First-principles data

Task: estimate the DFT (PBEsol) result for LaCo3Ni2 [Cmmm].
Answer: mean nearest-neighbour (NN) distance of cobalt for a coordination number of 6 2.410 Å

Task: estimate the DFT (PBEsol) result for orthorhombic LaCo$_{4}$Ni [Cmmm, #65].
Answer: mean nearest-neighbour (NN) distance of cobalt for a coordination number of 6 2.402 Å

Task: estimate the DFT (PBEsol) result for orthorhombic YCo$_{3}$Ni$_{2}$ [Cmmm, #65].
Answer: mean nearest-neighbour (NN) distance of cobalt for a coordination number of 6 2.384 Å

Task: estimate the DFT (PBEsol) result for orthorhombic GdCo$_{4}$Ni [Cmmm, #65].
Answer: mean nearest-neighbour (NN) distance of cobalt for a coordination number of 6 2.383 Å